Computed values

## bare (0001) surface of β-Si3N4, band of the umbrella of CH3 bonded to C (mixed with the wag of CH2 bonded to C and N; 6 modes per cell) at the reacting site after the step Hf(NEtMe)4 → Hf(NEtMe)3* + NEtMe*, A_cell = 1.5 nm²
PBEsol results
remark: not checked against measurements; the product may have lower forms
infrared intensity (per cell, field normal to the surface): 24 km/mol

## As2Se3 in C2/m, no. 12, O interstitial defect
HSE06 results
distance from the O atom to its nearest neighbour, As (charge 0): 1.75 Å
distance from the O atom to its nearest neighbour, As (charge -2): 1.76 Å

## heavily N-doped 4H-SiC (P6_3mc) with 6.25% substitution on the C sublattice (3.0×10²¹ cm⁻³), neutral impurity under periodic boundary conditions, cubic-like (k) site surrounded by 4 Si, site-symmetry group 3m, cell held at the undoped r2SCAN lattice, without spin-orbit coupling
r2SCAN results
remark: the same calculation in HSE06 missed its lab check; another form is close in energy, and other methods may prefer it
optical effective mass (undoped host with as many electrons in rigid bands): 0.509 m_e
unscreened plasma energy (undoped host with as many electrons in rigid bands): 2.86 eV

## interstitial H in amorphous In-Ga-Zn oxide (In:Ga:Zn = 2:2:1), 168-atom sample no. 7
r2SCAN + transition-state theory results
remark: a learned potential made the glass; not checked against measurements
ratio of the proton's diffusivity to the deuteron's (at 100 °C): 2.5
ratio of the proton's diffusivity to the deuteron's (at 200 °C): 2.1
ratio of the proton's diffusivity to the deuteron's (at 300 °C): 1.9
ratio of the proton's diffusivity to the deuteron's (at 400 °C): 1.7

## H–Si(100)(2×1) with one Si–H bond per dimer atom, band of the rock of CH3 bonded to C (mixed with the C-C stretch of CH2 bonded to C and Si; C-C stretch of CH3 bonded to C; the 2nd highest in wavenumber of 3 such; one mode per cell) at the reacting site after the step Si-H* + Si(nPr)Cl3 → Si-Si(nPr)Cl2* + HCl, A_cell = 1.2 nm²
PBEsol results
remark: not checked against measurements; the product may have lower forms; rough, from few k-points
infrared intensity (per cell, summed over both in-plane directions): 0.4 km/mol

## isolated neutral W–Au diatomic system, zero of energy at infinitely separated atoms, lowest electronic state obtained
scalar-relativistic ωB97M-V results
remark: not checked against measurements
interaction energy (0.45 Å apart): 7692.8 eV
interaction energy (0.5 Å apart): 5390.4 eV
interaction energy (0.6 Å apart): 2741.0 eV
interaction energy (0.7 Å apart): 1508.6 eV
interaction energy (0.8 Å apart): 866.7 eV
interaction energy (0.9 Å apart): 513.4 eV

## AlN(10-10) with all Al on-top sites singly occupied by OH and all N on-top sites by H, band of the antisymmetric Al-N stretch of NH bonded to three Al (mixed with the skeletal bend at NH bonded to three Al; skeletal bend at Al bonded to three N and O; 9 modes per cell), A_cell = 0.9 nm²
r2SCAN+rVV10 results
harmonic wavenumber of the band's lowest mode: 649 cm-1
harmonic wavenumber of the band's highest mode: 687 cm-1

## SiF4 on Si-terminated tetragonal WSi2(112)
rev-vdW-DF2 results
zero-point energy change on adsorption: 0.02 eV
net Bader charge on the adsorbate: -0.05 e
work function change on adsorption (one adsorbate per 1.24 nm²): -0.02 eV
highest harmonic wavenumber of the adsorbate: 983 cm-1

## the gas-phase ion-pair formation e⁻ + ClCN → CCl⁻ + N⁺ + e⁻, parent molecule: cyanogen chloride
CCSD(T)//ωB97X-D3(BJ) results
remark: not checked against measurements
thermochemical threshold energy at 0 K: 21.12 eV

## gas-phase ligand-exchange reaction PtCl2(CO)2 + AlH3 → PtHCl(CO)2 + AlH2Cl
r2SCAN-D4//ωB97X-D3(BJ) results
remark: not checked against measurements
reaction enthalpy at 298 K: -136.9 kJ/mol

## Mo(CO)5* → Mo(CO)4* + CO* on hex. MoSi2(10-11) (Si-term.)
RPBE//rev-vdW-DF2 results
remark: the surface itself rearranges
activation barrier from the adsorbed reactant: 0.23 eV

## Ta,N-codoped t-HfO2 (P42/nmc) with 6.25% Ta on the cation sublattice and 3.12% N on the anion sublattice, zero stress, one Hf30Ta2O62N2 special quasirandom structure (SQS)
LDA results
remark: the same calculation in r2SCAN+rVV10 missed its lab check; the tetragonal cell is distorted, and is tetragonal only on average
energy relative to the polar Pca21 phase: 65.0 meV per formula unit

## the gas-phase ion-pair formation e⁻ + Si2Br6 → SiBr3SiBr2⁺ + Br⁻ + e⁻, parent molecule: hexabromodisilane
B2GP-PLYP-D3(BJ)//ωB97X-D3(BJ) results
remark: not checked against measurements
thermochemical threshold energy at 0 K: 7.82 eV

## aqueous Si–Ge oxidation reaction between H2O2 and the SiH2F–GeH3 molecular cluster model of SiGe, reactants plus 3 explicit H2O, etchant conc. 1 M, multistep oxidative route
ωB97M-V/SMD//B3LYP-D4 results
remark: this method missed its lab check; ωB97M-V's barriers for Ge and SiGe are far above those from measured etch rates
gas-phase electronic part of the Gibbs energy barrier at 25 °C: 25.2 kJ/mol
continuum solvation part of the Gibbs energy barrier at 25 °C: 9.3 kJ/mol
zero-point part of the Gibbs energy barrier at 25 °C: -1.1 kJ/mol
thermal enthalpy part of the Gibbs energy barrier at 25 °C: -2.9 kJ/mol
entropic (-TΔS) part of the Gibbs energy barrier at 25 °C: 55.2 kJ/mol

## interstitial O in amorphous InGaZnO4 of low density (5.53 g/cm³), at a site where it rests at charge 0 as a peroxide ion, with O bonded to Zn at 2.06 Å, Ga at 2.23 Å, In at 2.43 Å, and O bonded to Zn at 2.03 Å, In at 2.19 Å
DD-PBE0 results
remark: a learned potential made the glass; not checked against measurements, and a related check on crystals missed; a single hole may be bound too weakly; one site in one model
transition level below conduction band (0/-1): 1.45 eV
transition level below conduction band (-1/-2): 1.33 eV
transition level above valence band (0/-1): 2.33 eV
transition level above valence band (-1/-2): 2.44 eV

## TiSi2 thermal ALD (TiI4 → SiH4 → H2) on Si-terminated C54-TiSi2(111), doses: 10 Pa for 2 s then 100 Pa for 10 s then 100 Pa for 10 s, with 5 s purges
a mean-field microkinetic model on rev-vdW-DF2 (worse than guessing on published processes) results
remark: this model missed its lab check; some by-products' volatility is assumed; saturation is unsure, as dense layers rebuild the surface; self-limited growth
net Si growth per cycle (300 °C): 3.9 atoms/nm²
net Ti growth per cycle (300 °C): 1.9 atoms/nm²
net Si growth per cycle (400 °C): 5.5 atoms/nm²
net Ti growth per cycle (400 °C): 2.8 atoms/nm²

## methylated amorphous SiO2 (a model of SiOCH), with 2.8 Si-CH3 and 1.4 OH per nm², carrying the product of O-H* + RuCp2 → O-Ru(C5H5)* + CpH, reaction Ru(C5H5)* + H2 → RuH(C5H5)* + H* (with that H on an atom that held the fragment), 1.45 nm² surface unit cell, gas-phase pressure of 10 Pa
transition-state theory on rev-vdW-DF2//r2SCAN+rVV10 results
remark: not checked against measurements; one patch of a glass that a learned potential made; the product can fall back, so it assumes a further step that takes 1 s; the slab may have a lower form
log10 of the net rate per site in s⁻¹, ignoring competing reactions (150 °C): -17.4
log10 of the net rate per site in s⁻¹, ignoring competing reactions (250 °C): -16.0
log10 of the net rate per site in s⁻¹, ignoring competing reactions (350 °C): -15.1
log10 of the net rate per site in s⁻¹, ignoring competing reactions (450 °C): -14.4

## a single W adatom on W(110) with Zn in a quarter of its top layer
transition-state theory on RPBE with r2SCAN+rVV10's prefactor results
remark: not checked against measurements; the added element's arrangement is assumed
rate per path of hopping in the easiest direction (25 °C): 1.1e-20 s⁻¹
rate per path of hopping in the easiest direction (100 °C): 3.6e-14 s⁻¹
rate per path of hopping in the easiest direction (250 °C): 8.9e-07 s⁻¹
rate per path of hopping in the easiest direction (400 °C): 0.011 s⁻¹

## Ca-Ta co-doped wurtzite GaN with 25% Ca and 12.5% Ta on the cation sites, σ = 0, monodomain, single SQS configuration, Ga30Ca12Ta6N48
HSE06 results
remark: not checked against measurements
piezoelectric constant e31: -0.69 C/m²
piezoelectric constant e15: -0.33 C/m²
piezoelectric constant e31,f of a clamped film: -0.70 C/m²

## amorphous WO3 with an OH density of 4.1 nm⁻², as a model of native W oxide, MoCl5 adsorbed on a full inhibitor layer of butanethiol (bound by BuSH + OH* → C4H9S* + H2O; 4.1 per nm²), less one molecule per cell,, 1.46 nm² surface unit cell, gas-phase pressure of 10 Pa
transition-state theory on r2SCAN+rVV10 results
remark: not checked against measurements; one patch of a glass that a learned potential made; with estimated vibrations
log10 of the equilibrium fractional coverage by the intact molecule, ignoring reactions (400 °C): -3.9

## aluminum at the coincidence-lattice interface between Cu(111) and the N-terminated (000-1) face of wurtzite-structure AlN, interfacial solute density of one atom per 0.72 nm², 13:9 surface cells in coincidence at 13.9°, AlN side strained by -2.2% and -2.2%
PBEsol results
remark: not checked against measurements; an idealized interface, with no sites tried inside the AlN
segregation energy from a substitutional site in bulk Cu (negative if bound) (most stable site): -1.04 eV

## Si2N2O in Cmc21, C on N's site next to C on N's site, charge +1, spin 1/2, about C1 symmetry, nucleus: N with 3 Si at 1.70 to 1.73 Å, 2.91 Å from the atom with the most spin
HSE06 results
remark: this charge is never the stable one
net p spin on the atom (in its PAW sphere): 0.014 electrons

## one O2 molecule on free-standing monolayer h-BN with a four-atom hole (one N and its three neighbours) whose 6 rim atoms are replaced by O
RPBE-D3(0) on r2SCAN+rVV10 geometries results
remark: r2SCAN+rVV10 missed its lab check on the few such cases measured; partly strain, at r2SCAN+rVV10's lattice constant
energy relative to the free gas (at the transition state for passing through): 0.78 eV
barrier to pass through the sheet from its physisorption well: 0.87 eV

## NiMoP2 in P6_3/mmc, no. 194, structure optimized with r2SCAN
LAK results
ballistic conductance per area (across the (0001) plane): 0.329 ×10¹⁵ S/m²
ballistic conductance per area (across the (10-10) plane): 0.323 ×10¹⁵ S/m²
ballistic conductance per area (across the (11-20) plane): 0.316 ×10¹⁵ S/m²
ballistic conductance per area (across the (10-11) plane): 0.328 ×10¹⁵ S/m²